DFT results

* low quartz (SiO₂), P_Si-As_Si pair, charge +1, spin 1/2, about C1 symmetry, nucleus: Si with 4 O at 1.60 to 1.64 Å, 3.19 Å from the atom with the most spin: r2SCAN on HSE06 geometries (remark: this charge is never the stable one; the isotropic part lacks core polarization) ²⁹Si isotropic hyperfine coupling constant -25.8 MHz, anisotropic HF interaction constant b for ²⁹Si (defined by A∥ = a + 2b) -1.86 MHz
* P42/nmc HfO₂ containing 3.12 cation% Sn and non-compensating O vacancies on 3.12% of the O sublattice, fully relaxed Hf₃₁SnO₆₂ supercell, one special quasi-random structure: LDA (remark: the same calculation in r2SCAN+rVV10 missed its lab check; the cell is held, and may deform if free; linear only in small fields; functionals disagree widely) direction-averaged clamped-strain static permittivity 55.4, ε_min^S (static, smallest principal value) 20.0, intermediate principal low-frequency dielectric constant at constant strain, ionic plus electronic 63.2, largest principal low-frequency dielectric constant, clamped (fixed strain) 83.0
* *ScBr₃ + *H → *ScBr₂ + *HBr on the mixed Al/Sc-terminated Al₃Sc(111) surface: r2SCAN+rVV10//rev-vdW-DF2 (remark: this method puts whole depositions too far uphill) ΔE_rxn (species adsorbed separately) 2.70 eV
* amorphous HfO₂ surface with an OH density of 6.7 nm⁻², reaction O-H* + MoCl5 → O-MoCl4* + HCl at a full inhibitor layer of acetylacetone (enol) (bound by Hacac + OH* → C5H7O2* + H2O; 3.3 per nm²), less one molecule per cell,, 1.19 nm² supercell, gas pressure 10 Pa: transition-state theory on rev-vdW-DF2//r2SCAN+rVV10 (remark: not checked against measurements; one patch of a glass that a learned potential made; with estimated vibrations) log10 of the site-normalised net rate (s⁻¹) at 250 °C, parallel reactions not considered -1.3, log10 of the site-normalised net rate (s⁻¹) at 400 °C, parallel reactions not considered -1.2, log10 of the site-normalised net rate (s⁻¹) at 550 °C, parallel reactions not considered -1.1
* bixbyite In₂O₃ (space group Ia3̄, cubic), N_O-Ge_In pair, charge +3, spin 1/2, on the In site with 6 O at a mean 2.19 Å, about C1 symmetry, nucleus: In with 5 O at 2.09 to 2.17 Å, 3.03 Å from the atom with the most spin: HSE06 indium-115 quadrupole coupling constant eQV_zz/h 327 MHz, EFG asymmetry parameter η 0.17, net spin within the atom's Voronoi cell 0.004 electrons, local s-channel spin population (PAW-sphere projection) -0.001 electrons, d-projected spin magnetization within the atom's PAW sphere 0.001 electrons
* the gas-phase protolysis MoCl5 + CH3CH(CH3)OH → Mo(CH3CH(CH3)O)Cl4 + HCl: transition-state theory with Eckart tunneling on ωB97M-V//ωB97X-D3(BJ) (remark: this method missed its lab check on rates) log₁₀ of the second-order rate constant (cm³ molecule⁻¹ s⁻¹) in the infinite-pressure limit at 100 °C -14.8, log₁₀ of the second-order rate constant (cm³ molecule⁻¹ s⁻¹) in the infinite-pressure limit at 200 °C -15.0, log₁₀ of the second-order rate constant (cm³ molecule⁻¹ s⁻¹) in the infinite-pressure limit at 300 °C -15.1, log₁₀ of the second-order rate constant (cm³ molecule⁻¹ s⁻¹) in the infinite-pressure limit at 400 °C -15.1
* wurtzite GaN (space group P6₃mc, hexagonal), B_Ga, charge +1, spin 1/2, about C3v symmetry, nucleus: N with 3 Ga at 1.93 Å, with the most spin: HSE06 p-projected spin magnetization within the atom's PAW sphere 0.525 electrons
* Ta₄N₃ (space group I4/mmm, tetragonal), W dissolved, ordered structure, rich conditions bounded by elemental reservoirs or zero-cost vacancies, competing compounds excluded: r2SCAN (remark: this method missed its lab check; this route is in doubt) Q (V_Ta mechanism, equilibrium, Ta-rich, from the most stable site) 4.29 eV, equilibrium activation energy Q for diffusion via Ta vacancies in the N-rich limit, measured from its lowest-energy site 4.00 eV
* NHCHCHNH on the mixed aluminum/nickel-terminated NiAl (110) surface: optB88-vdW//rev-vdW-DF2 (remark: the same calculation in rev-vdW-DF2 missed its lab check) ΔE_ads (negative for stable adsorption) -2.23 eV, formation energy relative to NH₃(g), CH₄(g) and H₂(g) 2.45 eV
* a-InGaZnO₄ at a low density of 5.53 g/cm³, O atom (bonded to 2 In and 2 Zn; 2.93 Å from the defect) at an O vacancy holding one H (charge +1; as H on metal; the missing O was bonded to 2 In and 1 Ga; nearest metals In at 2.1 Å, In at 2.2 Å, Ga at 2.9 Å, Zn at 3.8 Å and Zn at 4.1 Å): LAK on r2SCAN geometries (remark: such values missed their lab check; a learned potential made the glass) nuclear quadrupole coupling constant C_Q of ¹⁷O -2.75 MHz
* charge-compensated Pb-doped tetragonal Hf₀.₅Zr₀.₅O₂ (P42/nmc) with Pb on 6.25% of cation sites and vacancies on 3.12% of O sites, fully relaxed Hf₁₅Zr₁₅Pb₂O₆₂ supercell, one special quasi-random structure: LDA (remark: not checked against measurements; the tetragonal cell is distorted, and is tetragonal only on average) short lattice constant of the pseudocubic cell 5.068 angstrom, intermediate edge length of the pseudocubic cell 5.075 angstrom, largest pseudocubic lattice parameter 5.121 angstrom
* amorphous In-Zn oxide (In:Zn = 5:1), O atom (of a hydroxyl; neighbours In at 2.26 Å (which has 6 O), In at 2.32 Å (5 O), In at 2.41 Å (6 O); H at 0.990 Å; 0.99 Å from the defect) at interstitial H (charge +1; as a hydroxyl; nearest metals In at 2.6 Å, In at 2.7 Å, In at 2.9 Å, In at 3.0 Å and In at 3.2 Å): LAK ΔSCF on r2SCAN geometries (remark: a learned potential made the glass; without the cell's charged background, about 0.2 eV higher per unit of positive charge) O 1s core-level shift (CLS) from the mean O binding energy in the pristine film 1.73 eV
* SiO2 on Si0.75Ge0.25(110) strained to Si, Si dangling bond (backed by three Si, a centre of the Pb family) with N in place of the Si near the interface, 0.8 Å into the Si0.75Ge0.25 from interface 2: r2SCAN (remark: one site in one model; not checked against measurements) passivation reaction energy (negative if exothermic) exchanging atoms with N2 molecules and Si (Fermi level at mid-gap of Si0.75Ge0.25) -1.53 eV
* MgCuSn (space group F-43m): r2SCAN + Boltzmann transport (remark: this method missed its lab check) electron mean free path at 295 K, ρλ/ρ_ph 18.6 nm, current-weighted electron mean free path at 295 K 19.4 nm
* amorphous organosilicate dielectric (SiCOH) averaging 0.33 methyl groups per silicon atom (simulated as Si₃₀C₁₀O₅₅H₃₀), reaction Si-O + HCl → Si-Cl + H-O of one molecule with one Si-O bond, one 1.65 Å bond screened for a low transition-state energy, first shell of attacked Si: 3 O and 1 C, of leaving O: 2 Si at 122° from the bond, results at the product geometry: r2SCAN+rVV10 (remark: the glass is a bond-switching model) Si(attacked)–O(leaving) distance 4.04 angstrom, Si–Cl_mol distance at the attacked Si 2.07 angstrom, Cl(molecule)–H(transferred) distance 2.12 angstrom, O(leaving)–H(transferred) distance 0.97 angstrom
* amorphous InGaZnO_x (In/Ga/Zn molar ratio 1/4/1), O atom (bonded to 3 Ga; 3.88 Å from the defect) (the higher in shift of 2 such) at interstitial H (charge +1; as a hydroxyl; nearest metals In at 2.4 Å, Ga at 2.5 Å, Ga at 2.6 Å, Ga at 2.8 Å and Ga at 3.0 Å): r2SCAN (remark: not checked against measurements; a learned potential made the glass; without the cell's charged background, about 0.2 eV higher per unit of positive charge; with the core hole its sign may differ) ΔE_B(O 1s, initial state) with respect to the pristine-film O average 0.47 eV, initial-state contribution to the O 1s binding energy shift, referenced to the same atom with no defect present 0.32 eV
* N adatom on Ru(0001) precovered with 3.9 CN per nm², supercell area of 1.02 nm²: RPBE//rev-vdW-DF2 (remark: the same calculation in rev-vdW-DF2 missed its lab check on clean surfaces) formation energy referenced to gas-phase NH₃ and H₂ 0.53 eV, coverage-induced change in adsorption energy from the clean surface (positive if weaker) 0.48 eV
* polar orthorhombic (Pca21) HfO2 with Sc on 6.25% of the cation sites and compensating vacancies on 1.56% of the O sites, stress-free, one quasi-random Hf30Sc2O63 cell, uniform polarization reversal with the polar and spacer layers swapping roles: r2SCAN+rVV10 (remark: not checked against measurements; another path to the same state is lower) activation barrier for ferroelectric switching 100.4 meV per formula unit
* Fe–Cd pair (neutral atoms, isolated), lowest electronic state found, unrestricted calculation: scalar-relativistic r2SCAN (remark: spin-contaminated, so the true ground state's may differ) net number of unpaired electrons at 0.5 Å 0.00, net number of unpaired electrons at 1.3 Å 2, net number of unpaired electrons at 1.4 Å 2
* gas-phase ion-pair formation e⁻ + AlMe2(OAc) → AlMe(OAc)⁺ + CH3⁻ + e⁻: PBE0-D3(BJ)//ωB97X-D3(BJ) (remark: not checked against measurements) thermochemical threshold E_th(0 K) 9.65 eV
* system of two uncharged Y atoms in free space, lowest electronic state found, head-on collision, vs. center-of-mass energy: scalar-relativistic CCSD(T) (remark: not checked against measurements) distance of closest approach r_0 at E = 1 eV 2.153 angstrom, distance of closest approach r_0 at E = 3 eV 1.993 angstrom, distance of closest approach r_0 at E = 10 eV 1.754 angstrom, distance of closest approach r_0 at E = 30 eV 1.485 angstrom, distance of closest approach r_0 at E = 100 eV 1.181 angstrom, distance of closest approach r_0 at E = 300 eV 0.912 angstrom
* Ni₃Si (space group Pm3̄m, cubic), (111) superlattice extrinsic stacking fault, two-layer fault, R = 1/3[1̄1̄2] per layer: r2SCAN (remark: this method missed its lab check) planar fault energy 436 mJ/m²
* bare Cu(111) slab, C atom (bonded to 3 H and C; one of 2 alike) of intact adsorbed iPrOH, surface coverage 1.14 nm⁻²: RPBE ΔSCF on r2SCAN+rVV10 geometries (remark: not checked against measurements; the hole is probably overscreened in this small cell) core-level C 1s binding-energy shift (relative to C bonded to 3 H and C in gaseous iPrOH, after adding the adsorbate-free surface's work function) -0.99 eV
* bare Mo(110) slab, surface Mo atom (bonded to 10 Mo, and to Mo and Cl of the adsorbate; 0.1 Å above the adsorbate-free surface's top heavy atom; one of 2 alike) beside reacted MoOCl4 (split into ClMoO (on Mo) and 3 × Cl (on Mo)), surface coverage 0.89 nm⁻²: r2SCAN+rVV10 (remark: other products may be lower) lower end of the Mo–Mo bond-length range 2.72 angstrom, d_max(Mo–Mo) 3.21 angstrom, distance from Mo to the bonded Mo atom of the adsorbate 2.51 angstrom, Mo–Cl bond length to the adsorbate 2.66 angstrom